## Pca2_1 HfO2:Zr (75% of cation sites) with the dopants placed in successive adjacent cation planes perpendicular to the polar phase's c axis, unstressed Zr24Hf8O64 supercell, single-domain, long axis labelled 1, positive 3 along the polarization relative to the fluorite parent phase
r2SCAN+rVV10 results
remark: not checked against measurements
stiffness tensor element c44: 91 GPa
stiffness tensor element c55: 93 GPa
stiffness tensor element c66: 131 GPa